DFT results

Formula, Space group, Functional, Remark, Excess enthalpy over a mechanical mixture of C2/m SrLaAgSe3 and C2/m SrLaAgS3 [meV/atom]
ordered SrLaAgSe1.5S1.5, No. 8, DFT-LDA, doubtful: it includes the strain energy of another functional's geometry, 19.58
Sr2La2Ag2Se5S, C2/m, hybrid DFT (HSE06), doubtful: it includes the strain energy of another functional's geometry, 8.501